α-cristobalite SiO<sub>2</sub>(101) with single silanols (one OH per surface Si) at 4.9 per nm², reaction O-Hf(NEt2)3* + H → O-Hf(NEt2)2* + HNEt2 (ligand's removal by a hydrogen atom; following O-H* + Hf(NEt2)4 → O-Hf(NEt2)3* + HNEt2; the grafted Hf is bonded to one O and one OH of the surface), 1.63 nm² cell | rev-vdW-DF2//r2SCAN+rVV10 (remark: not checked against measurements; a lower path may exist) | E<sub>a</sub> from the start of the path 0.37 eV | E<sub>TS</sub> − E(separated reactants) 0.26 eV | reverse barrier from the adsorbed products 0.95 eV | maximum uphill energy along the full pathway through desorption, from any state to any later one 0.55 eV